Calculated properties

SrAsH (P2₁/m, No. 11)
functional: PBEsol+D3
lowest zone-centre optic mode frequency (negative when imaginary): 61.52 cm^-1

CsAlSe₃ (Cc, No. 9)
functional: PBEsol
lowest zone-centre optic mode frequency (negative when imaginary): 21.27 cm^-1
relative permittivity εr (electronic contribution, averaged over directions): 4.641
n_avg (long-wavelength limit, mean over directions): 2.154